Simulation summary

| Compound | Symmetry | System | Method | Remark | Formation energy [eV] |
|---|---|---|---|---|---|
| CSi2O6 | C2, monoclinic | neutral O vacancy defect (site 3 of 3), 36-atom cell, from the pure elements | PBE+D3(BJ) | doubtful: it includes the strain energy of another functional's geometry | 4.4 |
| Ta2Si | Fm-3m, cubic | neutral Si vacancy defect, 24-atom cell, Si-rich | PW91 | doubtful: it includes the strain energy of another functional's geometry | 2.3 |
| Al6N5P | P3m1 | neutral N vacancy (site 5 of 5), 36-atom cell, from the pure elements | r2SCAN | doubtful: it includes the strain energy of another functional's geometry | 6.5 |
| TiAgAl2 | P4/mmm, tetragonal | neutral Ag vacancy defect, 32-atom cell, from the pure elements | r2SCAN | - | 0.5 |
| In4P2AsSb | Amm2, orthorhombic | neutral As-on-In antisite defect (next to 2 P and 2 Sb), 32-atom cell, from the pure elements | r2SCAN | - | 1.7 |
| Ta2Nb2AsP3 | Cm, monoclinic | neutral Ta vacancy defect (next to 6 P), 24-atom cell, from the pure elements | r2SCAN | - | 4.3 |
| ilmenite-type ZnSnO3 | R-3 | neutral O interstitial, 40-atom cell, from the pure elements | SevenNet-l3i5 (machine-learned potential) | - | 2.1 |
| RuC2 | Pmmn, orthorhombic | neutral C vacancy defect, 24-atom cell, Ru-rich | SevenNet-l3i5 (machine-learned potential) | - | 2.9 |
| Li6SiWS8 | P-42m, tetragonal | neutral S vacancy defect (4-fold site), 32-atom cell, from the pure elements | PBE | - | 1.8 |
| V2AlC MAX phase | P63/mmc | neutral V vacancy, 32-atom cell, from the pure elements | r2SCAN | - | 3.8 |
| HfTi3O8 | Cmmm, orthorhombic | neutral Hf-on-Ti antisite defect (site 1 of 2), 24-atom cell, from the pure elements | TPSS | doubtful: it includes the strain energy of another functional's geometry | -1.2 |
| TaSi2 | P3_212, trigonal | neutral Si vacancy defect (site 1 of 2), 27-atom cell, Si-rich | r2SCAN | - | 2.1 |
| Ta5NbN6 | P-6, hexagonal | neutral N vacancy defect, 36-atom cell, from the pure elements | PBE | doubtful: it includes the strain energy of another functional's geometry | 3.5 |
| VTaNbC3 | P3m1 | neutral V vacancy, 24-atom cell, from the pure elements | WC | doubtful: it includes the strain energy of another functional's geometry | 4.9 |
| Ti2CSi | Pmm2, orthorhombic | neutral Si vacancy defect, under +0.8% of biaxial strain in the (001) plane (on the ordered crystal's own axes), 32-atom cell, from the pure elements | PET-OMAD-S (machine-learned potential) | doubtful: the cell isn't fully relaxed | 2.0 |
| 2H-WSSe | P6_3mc, hexagonal | neutral W interstitial, 24-atom cell, from the pure elements | PET-OMat-S (machine-learned potential) | doubtful: it includes the strain energy of another functional's geometry | 3.8 |
| GaAlN2 | P3m1, trigonal | neutral N vacancy defect (site 4 of 6), 48-atom cell, from the pure elements | PET-OMat-S (machine-learned potential) | - | 2.7 |
| Ag3In | P-3m1, trigonal | neutral Ag-on-In antisite defect, 36-atom cell, Ag-rich | r2SCAN | - | -0.1 |
| fluorite-type CoSi2 | Fm-3m | neutral Si-on-Co antisite, 24-atom cell, Si-rich | PBE | - | 0.8 |
| KLaC4 | C2, monoclinic | neutral C vacancy defect (5-fold site), 24-atom cell, from the pure elements | PBE | doubtful: it includes the strain energy of another functional's geometry | 2.4 |
| ZrSeTe | P3m1, trigonal | neutral interstitial H atom, 27-atom cell, from the pure elements | r2SCAN+D3(BJ) | - | 0.7 |
| In2AlP3 | P3m1 | neutral P-on-Al antisite, 24-atom cell, from the pure elements | vdW-DF-C09 | - | 2.6 |
| Mg2CdHgTe4 | Pm, monoclinic | neutral Te-on-Hg antisite defect, 32-atom cell, from the pure elements | PBEsol | - | 1.7 |
| CaSi2 | P4_332, cubic | neutral Ca vacancy defect, 24-atom cell, Si-rich | SevenNet-0 (machine-learned potential) | - | 0.6 |
| WPt6Al6 | Cm | neutral Al vacancy (site 4 of 4), 26-atom cell, from the pure elements | PBEsol | - | 2.5 |
| In4Se3S | P3m1 | neutral Se vacancy (site 3 of 3), 32-atom cell, from the pure elements | LDA | doubtful: it includes the strain energy of another functional's geometry | 2.4 |
| NaFeAs | P4/nmm | neutral H interstitial, 24-atom cell, from the pure elements | PET-OMat-S (machine-learned potential) | - | 0.5 |
| MgZn2O3 | Cm, monoclinic | neutral O vacancy defect (site 4 of 6), 36-atom cell, from the pure elements | SevenNet-l3i5 (machine-learned potential) | - | 4.1 |
| MnPtFe6 | P4/mmm, tetragonal | neutral Pt vacancy defect, 32-atom cell, from the pure elements | SevenNet-l3i5 (machine-learned potential) | doubtful: it relaxed to a cell whose proportions differ from the given one's by over 8% | 2.9 |
| tetragonal GeS2 | I-42d | neutral Li interstitial, 30-atom cell, Ge-rich | PBEsol | - | -0.8 |
| GeSi7 | R3m | neutral Ge vacancy, 32-atom cell, Ge-rich | PBEsol | doubtful: it includes the strain energy of another functional's geometry | 3.0 |
| ZrGe3Si2N8 | R-3m, rhombohedral | neutral Si vacancy defect, 28-atom cell, from the pure elements | PBE | doubtful: it includes the strain energy of another functional's geometry | 9.5 |